formula, system, method, remark, result
amorphous HfO2 with 6.7 OH per nm², "S atom (bonded to H and C, and to Hf of the surface) of intact adsorbed PhSH, coverage 0.84 per nm²", PBEsol ΔSCF on r2SCAN+rVV10 geometries, "its lab check passed, but had no case like this; one small patch, and a learned potential made the glass", "S 2p3/2 core-level binding energy (CLBE, from the surface's pre-adsorption vacuum level, aligned to one measured peak) 168.64 eV"
"(2,4-dimethylpentadienyl)(ethylcyclopentadienyl)ruthenium adsorbed on bare RuAl(110)", "adsorbed as the whole molecule, 1.00 per square nanometre", r2SCAN+rVV10, "partly dissociated, with a bond stretched by over 18%", largest change in C–C bond distance upon adsorption 0.072 Å
Ir + Bi system (two neutral atoms in free space), putative electronic ground state, scalar-relativistic r2SCAN, -, HOMO level at 0.45 Å separation -3.93 eV; HOMO level at 0.5 Å separation -4.40 eV; HOMO level at 0.6 Å separation -2.03 eV; HOMO level at 0.7 Å separation -3.03 eV; HOMO level at 0.8 Å separation -3.66 eV; HOMO level at 0.9 Å separation -4.61 eV
V_O in a-In-Ga-Zn-O (In:Ga:Zn = 2:3:1), "EF at the CBM, referenced to ½O₂", HISS, a learned potential made the glass; not checked against measurements, "standard deviation over samples of the minimum E_form plus long-range migration barrier, charge state +2 0.24 eV"
gas-phase reaction In(NEt2)3 + H2O → In(NEt2)2(OH) + HNEt2, -, ωB97M(2)//PBE0-D3(BJ), not checked against measurements; the saddle lies below the separated products; the reactants first form a complex; the barrier from the reactants' complex may be much higher, "enthalpy of activation, ΔH‡, at T = 298 K for a single step, with separated reactants as the zero of enthalpy -50.5 kJ/mol"
gas-phase dissociative electron attachment e⁻ + Ir(allyl)(CO) → Ir(CO) + allyl⁻, -, B2GP-PLYP-D3(BJ)//ωB97X-D3(BJ), not checked against measurements, reaction threshold energy from thermochemistry at 0 K 2.67 eV
an O vacancy with added N near the interface of amorphous Al2O3 on bixbyite In2O3(001), 4.7 Å into the bixbyite In2O3 from interface 1, hybrid DFT (HSE06), one site in one model; not checked against measurements, "passivation energy (negative if exothermic) referenced to molecular N₂, for EF at mid-gap in bixbyite In₂O₃ 3.13 eV; passivation reaction energy (negative if exothermic) from NH3, releasing 3/2 H2 (Fermi level at mid-gap of bixbyite In2O3) 4.25 eV"
the gas-phase dissociative electron attachment e⁻ + SeOF2 → SeF2⁻ + O, -, CCSD(T)//ωB97X-D3(BJ), not checked against measurements, reaction threshold energy from thermochemistry at 0 K 2.52 eV